Calculated properties

wurtzite AlN (space group P63mc), Sc on Al's site next to interstitial H, charge 0, spin 1/2, about Cs symmetry, nucleus: N with 4 Al at 1.88 to 1.91 Å, 2.33 Å from the atom with the most spin / r2SCAN on HSE06 geometries (remark: this charge is never the stable one) / quadrupolar coupling constant C_Q for nitrogen-14: 0.08 MHz / spin density integrated over the atom's Voronoi cell: 0.056 electrons